Simulation summary

Task: estimate the DFT (PBE) result for a neutral Ge<sub>Si</sub> center in Ge<sub>2</sub>SiSn (R3m, No. 160) (28-atom cell).
Answer: mean radial shift ⟨Δr⟩ of the defect's first neighbours (negative if inward) 0.051 Å and maximum host-atom displacement 0.052 Å

Q: What does DFT (PBE) give for a neutral Zr-on-Ti antisite in ZrTiN2 (R-3m) (32-atom cell)?
A: The mean radial shift ⟨Δr⟩ of the defect's first neighbours (negative if inward) is 0.057 Å and the maximum host-atom displacement is 0.064 Å.

Q: What does DFT (PBEsol) give for a neutral V<sub>P</sub> center in In<sub>3</sub>P<sub>2</sub>Sb (I-4m2, No. 119) (30-atom cell)?
A: The mean radial shift ⟨Δr⟩ of the defect's first neighbours (negative if inward) is -0.342 Å and the maximum host-atom displacement is 0.718 Å.

Task: estimate the DFT (PBEsol) result for a neutral V<sub>Cd</sub> center in CdTe<sub>2</sub>Zn (P-4m2, No. 115) (32-atom cell).
Answer: mean radial shift ⟨Δr⟩ of the defect's first neighbours (negative if inward) -0.290 Å and maximum host-atom displacement 0.297 Å

Q: What does DFT (PBEsol) give for a neutral V<sub>Cu</sub> center (site 4 of 4) in Cu<sub>6</sub>GeSn (Pmm2, No. 25) (32-atom cell)?
A: The mean radial shift ⟨Δr⟩ of the defect's first neighbours (negative if inward) is -0.023 Å and the maximum host-atom displacement is 0.091 Å.

Task: estimate the DFT (PBEsol) result for a neutral V<sub>Ru</sub> center (next to 1 Ge, 6 Ru and 6 Si) in GeRu<sub>4</sub>Si<sub>3</sub> (R3, No. 146) (32-atom cell).
Answer: mean radial shift ⟨Δr⟩ of the defect's first neighbours (negative if inward) -0.058 Å and maximum host-atom displacement 0.193 Å

Task: estimate the DFT (PBEsol) result for a neutral Zn<sub>Cd</sub> center in CdSSeZn (R3m, No. 160) (28-atom cell).
Answer: mean radial shift ⟨Δr⟩ of the defect's first neighbours (negative if inward) -0.153 Å and maximum host-atom displacement 0.164 Å

Task: estimate the DFT (PBEsol) result for a neutral V<sub>In</sub> center (site 1 of 2) in GaIn<sub>2</sub>Sb<sub>3</sub> (P3m1, No. 156) (24-atom cell).
Answer: mean radial shift ⟨Δr⟩ of the defect's first neighbours (negative if inward) -0.449 Å and maximum host-atom displacement 0.473 Å

Q: What does DFT (PBEsol) give for a neutral N vacancy (next to 3 Al and 1 Ga) in GaAlN2 (P3m1) (36-atom cell)?
A: The mean radial shift ⟨Δr⟩ of the defect's first neighbours (negative if inward) is -0.021 Å and the maximum host-atom displacement is 0.064 Å.

Q: What does DFT (PBE) give for a neutral Ni vacancy (site 1 of 2) in CoNi4Si10 (Immm) (30-atom cell)?
A: The mean radial shift ⟨Δr⟩ of the defect's first neighbours (negative if inward) is -0.114 Å and the maximum host-atom displacement is 0.150 Å.

Task: estimate the DFT (PBEsol) result for a neutral v<sub>O</sub> center (site 1 of 3) in F<sub>5</sub>O<sub>7</sub>V<sub>6</sub> (Amm2, No. 38) (36-atom cell).
Answer: mean radial shift ⟨Δr⟩ of the defect's first neighbours (negative if inward) -0.189 Å and maximum host-atom displacement 0.292 Å

Task: estimate the DFT (r2SCAN) result for a neutral V<sub>Ti</sub> center in O<sub>4</sub>SiTi (C2/m, No. 12) (36-atom cell).
Answer: mean radial shift ⟨Δr⟩ of the defect's first neighbours (negative if inward) 0.214 Å and maximum host-atom displacement 2.008 Å

Q: What does DFT (r2SCAN) give for a neutral V<sub>Hf</sub> center (next to 5 C and 1 N) in C<sub>2</sub>Hf<sub>2</sub>NTi (I4mm, No. 107) (30-atom cell)?
A: The mean radial shift ⟨Δr⟩ of the defect's first neighbours (negative if inward) is 0.072 Å and the maximum host-atom displacement is 0.153 Å.

Task: estimate the DFT (r2SCAN) result for a neutral V<sub>Al</sub> center in AlAs<sub>2</sub>Ga<sub>2</sub>Sb (Imm2, No. 44) (30-atom cell).
Answer: mean radial shift ⟨Δr⟩ of the defect's first neighbours (negative if inward) -0.290 Å and maximum host-atom displacement 0.508 Å

Q: What does DFT (r2SCAN) give for a neutral V<sub>Zr</sub> center (4-fold site) in GeO<sub>8</sub>Zr<sub>3</sub> (I-42m, No. 121) (24-atom cell)?
A: The mean radial shift ⟨Δr⟩ of the defect's first neighbours (negative if inward) is -0.033 Å and the maximum host-atom displacement is 0.313 Å.

Q: What does DFT (PBE) give for a neutral V<sub>Ga</sub> center (site 3 of 3) in Ga<sub>3</sub>InN<sub>4</sub> (Pm, No. 6) (32-atom cell)?
A: The mean radial shift ⟨Δr⟩ of the defect's first neighbours (negative if inward) is 0.262 Å and the maximum host-atom displacement is 0.305 Å.

Task: estimate the DFT (PBEsol) result for a neutral V<sub>Hf</sub> center in Co<sub>2</sub>Hf (Fd-3m, No. 227) (24-atom cell).
Answer: mean radial shift ⟨Δr⟩ of the defect's first neighbours (negative if inward) -0.041 Å and maximum host-atom displacement 0.425 Å

Task: estimate the PBE+D3(BJ) result for a neutral V<sub>Se</sub> center (site 1 of 2) in Se<sub>4</sub>Te<sub>2</sub>Ti<sub>3</sub> (P-3m1, No. 164) (36-atom cell).
Answer: mean radial shift ⟨Δr⟩ of the defect's first neighbours (negative if inward) 0.175 Å and maximum host-atom displacement 0.179 Å

Q: What does DFT (PBEsol) give for a neutral Sb-on-As antisite (site 2 of 2) in Ga4PAs2Sb (Pmm2) (32-atom cell)?
A: The mean radial shift ⟨Δr⟩ of the defect's first neighbours (negative if inward) is 0.127 Å and the maximum host-atom displacement is 0.160 Å.

Task: estimate the DFT (PBEsol) result for a neutral Au<sub>In</sub> center in AuIn<sub>2</sub>Sb<sub>2</sub> (P-1, No. 2) (30-atom cell).
Answer: mean radial shift ⟨Δr⟩ of the defect's first neighbours (negative if inward) -0.087 Å and maximum host-atom displacement 0.392 Å

Q: What does DFT (r2SCAN) give for a neutral In vacancy (4-fold site) in InAlO3 (Cm) (30-atom cell)?
A: The mean radial shift ⟨Δr⟩ of the defect's first neighbours (negative if inward) is 0.092 Å and the maximum host-atom displacement is 0.311 Å.

Task: estimate the DFT (PBE) result for a neutral V<sub>Ni</sub> center in NiSi<sub>2</sub>Ti (P4/mmm, No. 123) (32-atom cell).
Answer: mean radial shift ⟨Δr⟩ of the defect's first neighbours (negative if inward) -0.005 Å and maximum host-atom displacement 0.314 Å

Q: What does DFT (PBEsol) give for a neutral S vacancy (site 4 of 6) in Mg3CdHg5Zn3S12 (P31m) (24-atom cell)?
A: The mean radial shift ⟨Δr⟩ of the defect's first neighbours (negative if inward) is -0.349 Å and the maximum host-atom displacement is 0.589 Å.

Q: What does DFT (PBE) give for a neutral V<sub>Se</sub> center (site 1 of 4) in Cd<sub>5</sub>Se<sub>4</sub>Te (Cm, No. 8) (30-atom cell)?
A: The mean radial shift ⟨Δr⟩ of the defect's first neighbours (negative if inward) is -0.270 Å and the maximum host-atom displacement is 0.702 Å.